α-Al2O3 in R-3c, W on Al's site, net spin 0 μB at charge -3 and 1 μB at charge -4 by HSE06 hybrid DFT (remark: one charge is never the lowest (negative U); an unsure charge correction; a lower state was found; such energies were too low in their lab check) -> vertical defect-to-conduction-band transition energy, initial charge -4 2.55 eV, vertical luminescence energy for valence-band hole capture, initial defect charge -4 5.57 eV